dissociative electron capture by gaseous HfCl3Br to give HfCl3⁻ and atomic bromine by PBE0-D3(BJ)//ωB97X-D3(BJ) (remark: not checked against measurements) -> reaction threshold energy from thermochemistry at 0 K 3.31 eV
Mo((CH3)3CN)2 adsorbed on Mo(110) by r2SCAN+rVV10//rev-vdW-DF2 (remark: the same calculation in rev-vdW-DF2 missed its lab check; a ligand is bound by another atom than usual) -> ΔE_form (ref. Mo(s), CH4(g), NH3(g), H2(g)) 3.32 eV